DFT results

Formula	Space group	Functional	Result
Ga3Cu4AuY2	P-4m2	r²SCAN	mean density of states in a window of roughly ±0.4 eV centred on E_F 0.493 states/eV per atom
GaCrB2O6	R-3	PBEsol+SOC	maximum local spin moment 2.815 Bohr magnetons; max. abs. orbital moment on a single atom 0.032 Bohr magnetons